crystal; case; theory; remark; energy relative to the polar form [meV per 8-atom cell]
2D HfOCl₂ (monolayer, NbOI₂ prototype); in a form with no polar shift, on the polar form's lattice; DFT-r2SCAN; "not checked against measurements; it has no polar well"; 0.0
an NbOI2-type monolayer of TiOI2; in a form with the cell's two metals shifted opposite ways, on the polar form's lattice; DFT (LDA); "not checked against measurements; rough, as the gap is nearly or fully closed; the gap closes away from the polar form, so it's sensitive to the k-mesh"; 1.06
2D TiOCl₂ (monolayer, NbOI₂ prototype); in a form with no polar shift, on the polar form's lattice; r2SCAN+rVV10; not checked against measurements; 221.78
2D ZrOF₂ (monolayer, NbOI₂ prototype); in a form with no polar shift, on its own relaxed lattice; DFT-r2SCAN; "not checked against measurements; it has no polar well"; 0.0
2D NbOCl₂ (monolayer, NbOI₂ prototype); at +4% strain along the halogen-bridged axis with the other axis held, in a form with the cell's two metals shifted opposite ways, on the polar form's lattice; DFT (LDA); not checked against measurements; 1.1